| Compound | Space group | Functional | Bulk modulus [GPa] |
|---|---|---|---|
| CdZn5S5O | #156 | SevenNet-0 (machine-learned potential) | 67 |
| Cu2Se3S | #6 | PET-OMAD-S (machine-learned potential) | 79 |
| Fe-Pd-Pt compound Fe2Pd3Pt3 | #42 | EAM (force field) | 244 |
| MnZnCl4 (manganese zinc chloride) | #12 | rVV10 | 27 |
| BiSb3Se3Te3 | #8 | PET-MAD-S 1.6+D3(BJ) (machine-learned potential) | 32 |
| RuPd2NiSi8 (ruthenium palladium nickel silicide) | #8 | MACE-MPA-0 (machine-learned potential) | 125 |
| Pb2SnSe2Te | #139 | MACE-MPA-0 (machine-learned potential) | 40 |
| In2SbAs | #115 | DFT-PBE | 42 |
| WMo3S8 (tungsten molybdenum sulfide) | #187 | SevenNet-0+D3(BJ) (machine-learned potential) | 74 |
| Ta3TiGe2Si6 | #5 | PET-OMat-S (machine-learned potential) | 164 |
| Co4HfZrSi4 (cobalt hafnium zirconium silicide) | #123 | DFT-PBEsol | 203 |
| Ta3Ge5Si | #5 | PET-OMAD-S (machine-learned potential) | 164 |